We ran LC-ωPBE-D3(BJ)/SMD//B3LYP-D4 on HF₂⁻-mediated cleavage of the Si–O bond of SiF₂-O in cyclic SiF₂O(SiH₂O), a molecular model of strained SiO₂, in water (microsolvated by 3 extra waters, 1 mol/L etchant, associative route) (remark: this method missed its lab check) and found that its Gibbs free energy of the reactant complex relative to the separated reactants at 25 °C is 29.9 kJ mol⁻¹, its Gibbs free energy of the first intermediate (adduct) relative to the separated reactants at 25 °C is -38.5 kJ mol⁻¹, its relative Gibbs energy of TS2 (2 H transfers, 25 °C, separated reactants = 0) is -36.5 kJ mol⁻¹, its Gibbs energy ΔG of the 2nd intermediate (addition complex) relative to the infinitely separated reactants at 25 °C is -52.3 kJ mol⁻¹, its Gibbs energy of the third transition state relative to the separated reactants (Si-F forms, Si-O breaks and 4 H transfers, 25 °C) is -15.7 kJ/mol and its Gibbs free energy of the product complex relative to the separated reactants at 25 °C is -135.2 kJ mol⁻¹.
When the reaction O-H* + Ru(tmm)(CO)3 → O-Ru(CO)3(tmm·H)* (Ru(tmm)(CO)3 = tricarbonyl(trimethylenemethane)ruthenium) at a full inhibitor layer of aniline (bound by aniline → C6H6N* + H*; 1.4 per nm²) on dried a-SiO₂ with strained, exposed Si sites and 1.4 free OH/nm² (simulation cell cross-section 1.45 nm²) is calculated with r²SCAN+rVV10 (remark: not checked against measurements; one patch of a glass that a learned potential made; the slab has a lower form), the reaction energy to the adsorbed products, relative to the separated reactants is -0.62 eV.
We ran ωB97M-V with measured sublimation enthalpies and rev-vdW-DF2's formation energy of the solid on the reaction TiCpCl3(g) + 21/4 SiH3Cl(g) → TiSi2(s) + CpH(g) + 7/4 SiHCl3(g) + 3/2 SiCl2(g) + 13/2 H2(g) (remark: this method missed its lab check) and found that its Δ_rH(298 K) is 1.45 eV.
We ran optB88-vdW//r²SCAN+rVV10 on the reaction H2 → H* + H* on clean TiC(100) (simulation cell cross-section 1.21 nm²) (remark: r2SCAN+rVV10 missed its lab check on barriers) and found that its energy barrier with respect to the adsorbed state is 0.85 eV and its TS energy relative to separated reactants is 0.72 eV.
When a zirconium-for-tungsten substitution in 2H-tungsten(IV) selenide [No. 194] is calculated with G₀W₀@r²SCAN + r²SCAN+rVV10 relaxation energies (remark: less sure for a partly filled d or f shell; a lower state may be missing; not converged with the cell's size; not checked against measurements), the (0/-) CTL above the VBM is 0.32 eV.
We ran r²SCAN ΔSCF on r²SCAN+rVV10 geometries on a C atom (bonded to H, 2 C and Zr; one of 5 alike) of intact adsorbed ZrCp(NMe2)3 on clean (111) surface of rhodium (θ = 1.01 nm⁻²) (remark: not checked against measurements; the hole is probably overscreened in this small cell; a charge-transfer final state, so the main line may lie higher) and found that its core-level C 1s binding-energy shift (relative to C bonded to H, 2 C and Zr in gaseous ZrCp(NMe2)3, after adding the adsorbate-free surface's work function) is 0.33 eV and its final-state (screening) part of the C 1s shift (relative to C bonded to H, 2 C and Zr in gaseous ZrCp(NMe2)3, after adding the adsorbate-free surface's work function) is -1.54 eV.
When nitrogen interstitial embedded in the layer of an unsupported 2H-MoTe₂ monolayer is calculated with r²SCAN+rVV10 (remark: the same atoms are lower as another defect; not checked against measurements), the binding energy of the free neutral atom to the sheet (positive if bound) is 2.80 eV.
We ran optB88-vdW//rev-vdW-DF2 on MoF₅(ads) → MoF₄(ads) + F(ads) on Mo(110) at a B precoverage of 23.2 nm⁻² (cell cross-section 1.12 nm^2) (remark: the same calculation in rev-vdW-DF2 missed its lab check on clean surfaces' barriers; an adsorbed state may be short-lived; a ligand has nearly left the adsorbed molecule; the saddle has no imaginary mode on a rigid slab) and found that its reverse activation energy relative to the separately adsorbed products is 1.28 eV.
We ran r2SCAN meta-GGA on Sc-doped wurtzite GaN with Sc on 16.7% of cation sites ((0001) film, ε_xx = ε_yy = +1%, single SQS cell (Ga₄₀Sc₈N₄₈), single ferroelectric domain) (remark: not checked against measurements) and found that its elastic stiffness constant C11 is 303 GPa, its elastic stiffness constant C12 is 124 GPa, its elastic stiffness constant C13 is 108 GPa, its elastic stiffness constant C33 is 288 GPa and its elastic stiffness constant C44 is 88 GPa.
We ran r2SCAN meta-GGA on the recoil ejection of Cu from the surface of pristine Cu(111) after an uptake of 1.5 F atoms nm⁻² (kick along the outward normal to the Cu atom, which has 9 Cu-Cu and 1 Cu-F bonds to the surface and lies 1.40 Å below the highest atom, 0.66 nm² cell at 0 K) (remark: this method missed its lab check on differences between elements' cohesive energies) and found that its unrelaxed binding energy of Cu (cost of removal as a neutral atom, all atoms fixed) is 4.58 eV.
We ran DFT-LDA on rutile-phase TiO₂ ((101) film strained 50% of the way to the lattice of IrO2, space group P21/c, the ideal rutile cell's axes, single domain at 0 K and fixed strain) (remark: the same calculation in r2SCAN+rVV10 missed its lab check; functionals disagree over twofold along one direction; undoped rutile TiO2 comes out much too soft) and found that its orientationally averaged static dielectric constant is 217, its out-of-plane ε(0) is 276, its a-axis static dielectric constant is 202, its b-axis static k value is 159 and its c-axis static κ is 291.
We ran r²SCAN on r²SCAN+rVV10 geometries on a C atom (bonded to H, 2 C and Y; C-C 1.41 to 1.42 Å, C-Y 2.65 Å; one of 6 alike) of gaseous tris(ethylcyclopentadienyl)yttrium (Y(EtCp)3) (isolated-molecule calculation) and found that its ground-state q_Bader(C) is -0.16 e, its Bader charge of C with the core hole (hole charge included) is -1.29 e and its range of initial-state C 1s core-level shifts among like atoms (max − min) is 0.07 eV.
When scission of surface-bound Ru(C₂H₅)(CO) into surface-bound Ru(CO) and C₂H₅ on Ru(101̄1) is calculated with harmonic transition-state theory on optB88-vdW//rev-vdW-DF2 (remark: the same calculation in rev-vdW-DF2 missed its lab check on barriers), the base-10 logarithm of the forward reaction rate constant in s⁻¹ at 200 °C is 10.8, the base-10 logarithm of the forward reaction rate constant in s⁻¹ at 300 °C is 11.1, the base-10 logarithm of the forward reaction rate constant in s⁻¹ at 400 °C is 11.4 and the base-10 logarithm of the per-site reverse rate constant in s⁻¹ at 300 °C and unit coverages is 10.0.
We ran optB86b-vdW on r²SCAN geometries on a ruthenium-for-nitrogen substitution in vanadium(III) nitride [No. 187] (remark: not checked against measurements) and found that its E_sol(Ru) vs. bulk Ru and N₂ is 9.73 eV.
When an O atom (bonded to 2 In and 1 Ga; 3.98 Å from the defect) at an O vacancy (charge +2; the missing O was bonded to 1 In, 1 Ga and 1 Zn; nearest metals In at 2.4 Å, Zn at 2.5 Å, Ga at 3.0 Å, Ga at 3.4 Å and Zn at 3.8 Å) in low-density amorphous InGaZnO₄ (4.75 g/cm³) is calculated with LAK on r²SCAN geometries (remark: such values missed their lab check; a learned potential made the glass; includes a lasting rearrangement of the glass), the ¹⁷O quadrupolar coupling constant C_Q is 4.22 MHz.
When an In atom (with a share of the trapped electrons; neighbours O at 2.10, 2.10 and 2.20 Å; nearest metal Ga at 2.60 Å; 2.92 Å from the defect) at interstitial H (charge -1; as a hydroxyl; nearest metals Ga at 2.5 Å, In at 2.6 Å, In at 2.8 Å, In at 2.9 Å and In at 3.0 Å) in indium gallium oxide (amorphous, 1 In per 1 Ga) is calculated with r2SCAN meta-GGA (remark: such values missed their lab check, which had only other elements; a learned potential made the glass; metals trap two of the electrons, and in HSE06 such forms are almost never as stable as charge +1; includes a lasting rearrangement of the glass), the ¹¹⁵In quadrupole coupling C_Q (eQV_zz/h) is 312 MHz and the η_Q is 0.58.